First-principles data

Q: What does transition-state theory on r2SCAN+rVV10 give for the reaction Ru(acac)2(CO)2 → Ru(acac)2(CO)* + CO* (Ru(acac)2(CO)2 = bis(acetylacetonato)dicarbonylruthenium) at a full inhibitor layer of (dimethylamino)trimethylsilane (bound by SiMe3(NMe2) → SiC5H14N* + ½ H2; 1.9 per nm²) on bare Ru(0001) slab (1.57 nm² cell, gas at 10 Pa) (remark: not checked against measurements; a lower path may exist; from a constrained structure, not a true saddle; the inhibitors move aside, over an unknown barrier; the top may be a constrained point on the way into the layer; with estimated vibrations)?
A: The Arrhenius activation energy of the reaction from the adsorbed state (250 °C) is 1.64 eV, the log10 of the prefactor of the reaction from the adsorbed state in s⁻¹ (250 °C) is 13.8, the log10 of the rate constant of the reaction from the adsorbed state in s⁻¹ (250 °C) is -2.0, the log10 of the reverse rate constant in s⁻¹ (250 °C) is -0.3 and the log10 of the forward rate per site in s⁻¹, ignoring the reverse reaction (250 °C) is -2.8.

Task: estimate the transition-state theory on rev-vdW-DF2//r2SCAN+rVV10 result for the reaction C2H5O* + H2 → EtOH + H* at a full inhibitor layer of ethanol (bound by EtOH + OH* → C2H5O* + H2O; 3.4 per nm²) on a-SiO₂ (4.1 OH/nm²) (1.45 nm² cell, gas at 10 Pa) (remark: r2SCAN+rVV10 missed its lab check on layers' densities and losses; one patch of a glass that a learned potential made; the saddle covers only part of the step; the slab has a lower form).
Answer: Arrhenius activation energy of the reaction from the adsorbed state (250 °C) 2.20 eV, log10 of the rate constant of the reaction from the adsorbed state in s⁻¹ (250 °C) -11.1, log10 of the reverse rate constant in s⁻¹ (250 °C) 0.6 and log10 of the reaction probability per collision (250 °C) -23.1

Q: What does transition-state theory on r2SCAN+rVV10 give for the reaction Mo(NtBu)2(NMe2)2 → Mo(NtBu)2(NMe2)* + NMe2* (Mo(NtBu)2(NMe2)2 = bis(tert-butylimido)bis(dimethylamido)molybdenum) at a full inhibitor layer of 3-hexyne (bound by hexyne → C6H9* + ½ H2; 3.4 per nm²) on bare W(110) (1.48 nm² cell, gas at 10 Pa) (remark: not checked against measurements; a higher saddle may lie on the way; with estimated vibrations)?
A: The Arrhenius activation energy of the reaction from the adsorbed state (250 °C) is 3.95 eV, the log10 of the prefactor of the reaction from the adsorbed state in s⁻¹ (250 °C) is 9.3, the log10 of the rate constant of the reaction from the adsorbed state in s⁻¹ (250 °C) is -28.8 and the log10 of the forward rate per site in s⁻¹, ignoring the reverse reaction (250 °C) is -37.3.

Q: What does transition-state theory on r2SCAN+rVV10 give for the reaction [C2H5S]* + HfCl4 → Cl* + [C2H5S]HfCl3 at a full inhibitor layer of ethanethiol (bound by EtSH → C2H5S* + ½ H2; 6.1 per nm²) on bare Cu(111) slab (1.48 nm² cell, gas at 10 Pa) (remark: not checked against measurements; a lower path may exist; from a constrained structure, not a true saddle; the top may be a constrained point on the way into the layer; with estimated vibrations)?
A: The Arrhenius activation energy of the reaction from the adsorbed state (250 °C) is 1.06 eV, the log10 of the prefactor of the reaction from the adsorbed state in s⁻¹ (250 °C) is 12.7, the log10 of the rate constant of the reaction from the adsorbed state in s⁻¹ (250 °C) is 2.5, the log10 of the reverse rate constant in s⁻¹ (250 °C) is 11.5 and the log10 of the reaction probability per collision (250 °C) is -12.0.